We ran r2SCAN meta-GGA on ZnBeSe<sub>2</sub> [Pmn2<sub>1</sub>] and found that its EFG V<sub>zz</sub> (Zn) is -0.50 ×10²¹ V/m², its Zn-site field-gradient asymmetry parameter is 0.56, its absolute value of eQV_zz/h at the zinc nucleus is 1.46 MHz, its position of the highest-frequency peak in the zinc NQR spectrum is 0.416 MHz, its EFG V<sub>zz</sub> (Be) is -0.051 ×10²¹ V/m² and its Be-site field-gradient asymmetry parameter is 0.25.

We ran r2SCAN meta-GGA on La<sub>4</sub>Fe [Fdd2] and found that its log-log slope of magnetic moment versus volume is 5.19 and its bulk modulus is 25.6 GPa.

We ran r2SCAN+rVV10 on C6H12Cl6N8O2P6 [P-1] and found that its electron DOS effective mass is 6.6 m₀, its CB effective density of states at 300 K is 4.3e+20 per cm³, its energy distance from the lowest conduction band to the next is 0.09 eV, its effective mass of a hole (m*<sub>h</sub>) is 16 m₀, its density-of-states mass m<sub>d</sub>* for holes is 12 m₀ and its valence band effective density of states N<sub>v</sub> at 300 K is 1e+21 per cm³.

We ran r2SCAN+U on Sr<sub>2</sub>YMnO<sub>5</sub> [Cmc2<sub>1</sub>] and found that its electron DOS effective mass is 3.2 m₀, its CB effective density of states at 300 K is 1.4e+20 per cm³, its splitting between the lowest CB and the next like-spin CB is 0.09 eV, its effective mass of a hole (m*<sub>h</sub>) is 5.0 m₀, its density-of-states mass m<sub>d</sub>* for holes is 10 m₀ and its valence band effective density of states N<sub>v</sub> at 300 K is 8.2e+20 per cm³.

When LaNi<sub>2</sub>Rh<sub>3</sub> [P6/mmm] is calculated with HSE06 hybrid DFT, the calculated bandgap is 0.0 eV.

When Pr<sub>2</sub>(C<sub>2</sub>O<sub>4</sub>)<sub>3</sub>·6H<sub>2</sub>O [P-1] is calculated with r2SCAN+rVV10, the hole mass along the a-axis is 1.5 m₀.

When Zr<sub>3</sub>Al<sub>5</sub> [I4/mmm] is calculated with r2SCAN meta-GGA, the reflectivity at 450 nm is 53 %, the reflectivity at 550 nm is 56 %, the reflectivity at 633 nm is 58 % and the reflectivity at 650 nm is 57 %.

We ran HSE06 hybrid DFT on Ni14RhCu [Amm2] and found that its calculated bandgap is 0.0 eV.

We ran r2SCAN meta-GGA on La<sub>2</sub>Ni<sub>5</sub>Zn<sub>5</sub> [Pmmm] and found that its La 5d contribution to N(E<sub>F</sub>) in states per eV per La atom is 1.04, its La 4f contribution to N(E<sub>F</sub>) in states per eV per La atom is 0.083, its Ni 3d contribution to N(E<sub>F</sub>) in states per eV per Ni atom is 0.58 and its Zn 3d contribution to N(E<sub>F</sub>) in states per eV per Zn atom is 0.016.

We ran r2SCAN meta-GGA on ScHf<sub>3</sub>Zr<sub>3</sub> [P6<sub>3</sub>/m] and found that its ħω_p (intraband, unscreened) is 2.98 eV, its minimum unscreened plasma energy over polarizations is 2.81 eV, its lowest plasmon excitation energy is 9.33 eV, its fraction of incident sunlight absorbed by an opaque specimen is 41 %, its daylight transmission at 10 nm thickness is 17 % and its width of the hyperbolic frequency range is 0.00 eV.

We ran r2SCAN+rVV10 on Rb3UNp2S6 [C2/m] and found that its average electron effective mass is 0.36 m₀.

When Fe<sub>4</sub>Ni<sub>3</sub>Si [Immm] is calculated with HSE06 hybrid DFT, the calculated bandgap is 0.0 eV.

When La<sub>2</sub>TeO<sub>5</sub> [P2<sub>1</sub>/c] is calculated with r2SCAN meta-GGA, the calculated lowest direct bandgap is 3.21 eV and the calculated band gap with SOC is 3.12 eV.

When Ag<sub>3</sub>CrI<sub>2</sub>F<sub>6</sub> [C2/m] is calculated with r2SCAN+U, the calculated bandgap is 0.0 eV.

We ran r2SCAN+rVV10 shifted to the HSE06 gap on TlYHgS<sub>3</sub> [Cmcm] and found that its calculated energy difference ΔE (absorption onset minus band gap) is 0.41 eV, its direct absorption onset at α = 10 μm⁻¹ is 3.11 eV, its coefficient of direct absorption for 589 nm light is 0.00 per μm and its ideal solar conversion efficiency of a 0.5 micron thick PV cell without phonon-assisted absorption is 8.4 %.

We ran r2SCAN meta-GGA on BaCaCoN<sub>2</sub> [C2/m] and found that its volume is 19 Å^3/atom.

We ran r2SCAN meta-GGA on Ca<sub>2</sub>Rh<sub>5</sub>InB<sub>2</sub> [P4/mbm] and found that its electronic DOS at the Fermi energy is 0.32 per eV per atom.

When olivine-type NaLuSiO<sub>4</sub> is calculated with r2SCAN + spin-orbit coupling, the valence-band spin-splitting energy is 0.00 meV, the valence-band spin-splitting coefficient α is 0.00 eV Å, the magnitude of the conduction-band spin splitting is 0.00 meV and the conduction-band spin-splitting coefficient α is 0.00 eV Å.

We ran r2SCAN meta-GGA on RbTlSO4 [Cmcm] and found that its S 3p orbital occupancy per atom is 1.2, its barycentre of the filled part of the S 3p band referenced to the valence band edge E<sub>v</sub> is -6.34 eV, its O 2p orbital occupancy per atom is 4.9 and its barycentre of the filled part of the O 2p band referenced to the valence band edge E<sub>v</sub> is -3.11 eV.

We ran HSE06 hybrid DFT on Na<sub>2</sub>BaRuF<sub>8</sub> [P2/m] and found that its calculated lowest direct bandgap is 2.72 eV.

We ran r2SCAN meta-GGA on Pd2Au2Zn7 [C2/m] and found that its Fermi-level density of states g(E<sub>F</sub>) in the presence of SOC is 0.26 per eV per atom.

We ran r2SCAN meta-GGA on BaAgGe [Imm2] and found that its shear modulus is 23.2 GPa, its Young modulus is 59.3 GPa, its Poisson's coefficient ν is 0.28, its density ρ is 6.64 g/cm^3, its bulk modulus is 43.7 GPa and its universal elastic anisotropy (A<sub>U</sub>) is 0.54.

We ran r2SCAN+U shifted to the HSE06 gap on MoO(PO<sub>4</sub>) [P-1] and found that its calculated energy difference ΔE (absorption onset minus band gap) is 0.41 eV, its direct absorption onset at α = 10 μm⁻¹ is 3.79 eV, its coefficient of direct absorption for 589 nm light is 0.00 per μm and its ideal solar conversion efficiency of a 0.5 micron thick PV cell without phonon-assisted absorption is 8.2 %.

When BaSn(PO<sub>4</sub>)<sub>2</sub> [P-3] is calculated with r2SCAN + spin-orbit coupling, the r2SCAN+SOC band gap is 4.80 eV. As measured, BaSn(PO4)2 (C2/m) has an optical gap of 3.65 eV (UV absorption edge, UV-Vis absorption).

We ran HSE06 hybrid DFT on RbSrVF<sub>6</sub> [Imma] and found that its calculated bandgap is 3.9 eV.

We ran r2SCAN meta-GGA on TiN (titanium(III) nitride) and found that its elastic constant C<sub>11</sub> is 621 GPa, its elastic constant C<sub>12</sub> is 136 GPa and its elastic constant C<sub>44</sub> is 179 GPa. When it is measured, the C11 is 625 GPa (cubic), the C12 is 165 GPa (cubic) and the C44 is 170 GPa (cubic).

When AcCdSbO [P4/nmm] is calculated with r2SCAN + spin-orbit coupling, the valence-band spin-splitting energy is 0.00 meV, the valence-band spin-splitting coefficient α is 0.00 eV Å, the magnitude of the conduction-band spin splitting is 0.00 meV and the conduction-band spin-splitting coefficient α is 0.00 eV Å.

We ran r2SCAN+rVV10 on SbN<sub>2</sub>Se<sub>2</sub> [C2/m] and found that its ħω_p is 2.58 eV, its Fermi-surface rms average of v<sub>F</sub> is 3.42 ×10⁵ m/s, its resistivity–mean free path product (ρλ) is 32.3 ×10⁻¹⁶ Ω m², its minimum plasma frequency is 0.17 eV, its largest intraband plasma frequency is 3.18 eV and its resistivity scaling figure of merit ρλ for the best axis is 21.4 ×10⁻¹⁶ Ω m².

When Sc5Ga2Al [I4/mcm] is calculated with r2SCAN meta-GGA, the log-log slope of magnetic moment versus volume is 1.92 and the bulk modulus is 72.8 GPa.

When Ga5Sn2 [C2/m] is calculated with r2SCAN meta-GGA, the L* value is 92, the CIE a* is -1, the b* is 0.00 and the C* value in CIELAB color space is 1.

When FeIr<sub>3</sub>Al<sub>4</sub> [P4/mmm] is calculated with r2SCAN meta-GGA, the calculated bandgap is 0.0 eV.

When Cr<sub>2</sub>(SO<sub>4</sub>)<sub>3</sub> (chromic sulphate) [R-3] is calculated with r2SCAN+U, the elastic constant C<sub>11</sub> is 117 GPa, the elastic constant C<sub>12</sub> is 21.3 GPa, the elastic constant C<sub>13</sub> is 47.6 GPa, the elastic constant C<sub>33</sub> is 108 GPa, the elastic constant C<sub>44</sub> is 57.4 GPa and the elastic constant C<sub>14</sub> is -9.3 GPa.